DFT results

PET-MAD-S 1.6 (machine-learned potential) gives the (112̄0) facet of Cd₃HgZnS₅ (cadmium mercury zinc sulfide) (space group R3m) (slab thickness = 6.1 Å) a surface energy of 0.43 J/m².

DFT-PBEsol predicts that antifluorite Mg₂Si has a theoretical gap between filled and empty levels of 0.115 eV.